According to DFT-PBEsol, the F-decorated Σ7(321)/[-111] STGB in fcc-Ir (1.21 solute atoms/nm²) (remark: the same calculation in r2SCAN missed its lab check) has a min. E<sub>seg</sub>, E(most stable segregation site) − E(most stable site in bulk Ir) of -1.64 eV.